Simulation summary

Ta3Gd12SbO28 [No. 12] by DFT (r2SCAN) → theoretical band gap 3.80 eV
perovskite potassium trifluorozincate [No. 221], start: r²SCAN by GW (G0W0 from r²SCAN) → theoretical band gap 8.25 eV